Computed values

1. N₃TaW₂ (P6̄m2, #187): DFT (PBE) electronic density of states near the Fermi level (within about 0.2 eV) 0.430 states/eV per atom, polycrystalline shear modulus in the Voigt-Reuss-Hill approximation 178.8 GPa, VRH-averaged elastic modulus E 460.9 GPa, elastic stiffness c11 633.0 GPa, elastic stiffness c12 175.3 GPa, elastic stiffness c13 242.5 GPa
2. SeTeZr (P3m1, #156): PBE+D3(BJ) electronic density of states near the Fermi level (within about 0.2 eV) 0.255 states/eV per atom, mean magnitude of the group velocity on the Fermi surface 4.216 10⁵ m/s, polycrystalline shear modulus in the Voigt-Reuss-Hill approximation 23.74 GPa, VRH-averaged elastic modulus E 57.20 GPa, elastic stiffness c11 81.90 GPa, elastic stiffness c12 16.22 GPa
3. NbO₆PbSr₂ (Fm3̄m, #225): DFT-LDA electronic density of states near the Fermi level (within about 0.2 eV) 0.181 states/eV per atom
4. cubic calcium ruthenium trioxide: DFT-LDA electronic density of states near the Fermi level (within about 0.2 eV) 0.712 states/eV per atom, near-E_F spin polarization 13.37 %, maximum site-projected spin moment 0.753 Bohr magnetons